Within DFT-PBEsol, ordered Cs<sub>0.5</sub>Rb<sub>0.5</sub>CdSb<sub>0.25</sub>As<sub>0.75</sub> in I4mm is found to have a volume of 31.0 Å³/atom.
A neutral vacancy on the germanium sublattice (V<sub>Ge</sub>) in Sr<sub>3</sub>Ga<sub>3</sub>Ge<sub>2</sub>TaO<sub>14</sub> in P321 (46-atom supercell) was studied in hybrid DFT (HSE06) (remark: doubtful), where its theoretical widest gap near the Fermi level equals 1.822 eV.
Antimony replacing cadmium (Sb<sub>Cd</sub>) in ordered Mg<sub>0.5</sub>Cd<sub>0.25</sub>Zn<sub>0.25</sub>S in I-42m (1 of 5 replaced) was studied in DFT (r2SCAN), where its theoretical widest gap near the Fermi level equals 1.152 eV and its theoretical gap between filled and empty levels equals 0.759 eV.
Within DD-RSH-CAM, neutral antisite selenium on the sulfur sublattice (Se<sub>S</sub>) (site 2 of 2) in ordered W<sub>0.25</sub>Mo<sub>0.75</sub>SSe in P-6m2 (36-atom supercell) is found to have a theoretical widest gap near the Fermi level of 1.409 eV and a theoretical gap between filled and empty levels of 1.409 eV.